When a short-circuited Pt(111)/wurtzite Al$_{0.67}$Sc$_{0.33}$N(0001)/Pt(111) capacitor (8 cation planes thick, ordered alloy with zigzag chains of the rarer cation, fcc Pt strained to fit the film, abrupt single-domain model, polarized from bottom to top, with one N moved from the film's outermost layer into the electrode at the top interface, one per 55 Å², neutral cell) is calculated with LDA on r²SCAN+rVV10 geometries (remark: not checked against measurements), the ΔE for N transfer (film → electrode) is 2.66 eV.